Crystal  Symmetry  Case  Theory  Remark  Result
wolframite-type MgMoO4  P2/c  -  PET-OMAD-S (machine-learned potential)  -  lowest optical phonon frequency at Γ (imaginary shown as negative) 106.5 cm⁻¹
Pb2SnSTe2  P3m1  -0.8% biaxial strain in the (0001) plane  PET-OMat-S (machine-learned potential)  -  lowest optical phonon frequency at Γ (imaginary shown as negative) 29.64 cm⁻¹
TiNbVW  F-43m  +0.75% biaxial strain in the (001) plane  HSE  -  lowest optical phonon frequency at Γ (imaginary shown as negative) 142.2 cm⁻¹
AlScCu2O2Te2  P4mm  -  GGA-PBEsol  -  lowest optical phonon frequency at Γ (imaginary shown as negative) 23.03 cm⁻¹
Rb2LiMoF6  Fm-3m  using the K2LiMoF6 cell parameters  HISS  -  lowest optical phonon frequency at Γ (imaginary shown as negative) 105.7 cm⁻¹
ScIn3Se4Te2  Cm  -  rVV10  -  lowest optical phonon frequency at Γ (imaginary shown as negative) 26.27 cm⁻¹
SnAgGe  F-43m  -  DFT-LDA  -  lowest optical phonon frequency at Γ (imaginary shown as negative) 100.4 cm⁻¹
BeZn3Te4  P-43m  (001) biaxial strain, ε = -1.5%  r²SCAN  doubtful: two programs disagree under PBEsol  lowest optical phonon frequency at Γ (imaginary shown as negative) 59.03 cm⁻¹
Au2Zn  Cmc2_1  -  GGA-PBEsol  -  lowest optical phonon frequency at Γ (imaginary shown as negative) 35.29 cm⁻¹; λe-ph 0.381; electronic mean free path at room temperature 13.23 nm
NaGaAs  C2/m  P = 1.5 GPa  PET-MAD-S 1.6 (machine-learned potential)  -  lowest optical phonon frequency at Γ (imaginary shown as negative) 84.59 cm⁻¹
TiNb2Si2C5  P3m1  -  GGA-PBEsol  -  lowest optical phonon frequency at Γ (imaginary shown as negative) 44.68 cm⁻¹
cubic tricopper nitride  -  uniaxial strain ∥ [111]: +3%  r²SCAN  -  lowest optical phonon frequency at Γ (imaginary shown as negative) 82.82 cm⁻¹